r²SCAN+D3(BJ) run on K3SiTe3 in C2/m, neutral Si vacancy, 28-atom cell, from the pure elements (remark: doubtful: it includes the strain energy of another functional's geometry) finished: E_f = 2.88 eV
r²SCAN+rVV10 run on WMo3S3Se5 in Cm, neutral molybdenum vacancy (VMo) (next to 4 S and 2 Se), relative to the pure elements, supercell of 24 atoms (remark: doubtful: it includes the strain energy of another functional's geometry) finished: E_f = 5.84 eV
DFT (r2SCAN) run on PtPd5Ag4 in P4/mmm, neutral Pt vacancy, 40-atom cell, from the pure elements finished: E_f = 0.92 eV
DFT (r2SCAN) run on La2Pd3AgGe4 in P-4m2, neutral Pd vacancy (4-fold site), 30-atom cell, from the pure elements finished: E_f = 1.81 eV